Computed values

When Al4Co5Cr (101) in No. 123 (film 11.1 angstroms in thickness) is calculated with DFT (PBEsol), the specific surface energy is 3.09 J m⁻².

When Ag5Br2F3 (100) in No. 12 (film 20.6 angstroms in thickness) is calculated with SevenNet-l3i5 (machine-learned potential), the specific surface energy is 0.23 J m⁻².

We ran DFT (PBEsol) on Hf3Lu4O12 (110) in No. 2 (film 7.8 angstroms in thickness) and found that its specific surface energy is 1.28 J m⁻².

We ran r2SCAN meta-GGA on As2GdNi4 (001) in No. 136 (film 9.3 angstroms in thickness) and found that its specific surface energy is 1.62 J m⁻².

When Al6CuNiPt2 (11-20) in No. 156 (film 8.3 angstroms in thickness) is calculated with HSE06 hybrid DFT (remark: doubtful: it includes the strain energy of another functional's geometry), the specific surface energy is 1.54 J m⁻².

When the (100) surface of Ru3CoAl4 in I4/mmm (10.4 Å film) is calculated with mBEEF (remark: doubtful: it includes the strain energy of another functional's geometry), the specific surface energy is 2.54 J m⁻².

We ran r2SCAN+SOC on ordered In0.6Ga0.4Te (110) in No. 139 (film 9.1 angstroms in thickness) (remark: doubtful: it includes the strain energy of another functional's geometry) and found that its specific surface energy is 0.24 J m⁻².

When the (010) surface of Ag5Sn in Cmmm (6.0 Å film) is calculated with vdW-DF2, the specific surface energy is 0.69 J m⁻².

When Ca3Ga2Ge4 (010) in No. 12 (film 6.1 angstroms in thickness) is calculated with DFT (PBEsol), the specific surface energy is 0.89 J m⁻².

When the (100) surface of RbMgSb in P4/nmm (21.8 Å film) is calculated with DFT-LDA, the specific surface energy is 0.51 J m⁻².

When Al2MgPt4Y (11-20) in No. 166 (film 4.3 angstroms in thickness) is calculated with r2SCAN meta-GGA, the specific surface energy is 1.43 J m⁻².

When CCr3 (010) in No. 62 (film 6.6 angstroms in thickness) is calculated with r2SCAN meta-GGA (remark: doubtful), the specific surface energy is 2.61 J m⁻².

We ran HSE06 hybrid DFT on the (0001) surface of VRu3 in P63/mmc (4.2 Å film) (remark: doubtful: it includes the strain energy of another functional's geometry) and found that its specific surface energy is 2.37 J m⁻².

We ran DFT (PBEsol) on ordered LaP0.5As0.5 (11-20) in No. 166 (film 6.4 angstroms in thickness) and found that its specific surface energy is 1.33 J m⁻².

When AgCu3 (110) in No. 123 (film 11.4 angstroms in thickness) is calculated with HSE03 (remark: doubtful: it includes the strain energy of another functional's geometry), the specific surface energy is 1.13 J m⁻².

When MgTi5 (11-20) in No. 187 (film 5.8 angstroms in thickness) is calculated with DFT-LDA (remark: doubtful: it includes the strain energy of another functional's geometry), the specific surface energy is 1.84 J m⁻².